| Formula | Space group | System | Functional | γ_surf [J m-2] |
|---|---|---|---|---|
| NaInSe2 | R-3m | (10-14) surface | r²SCAN | 0.3 |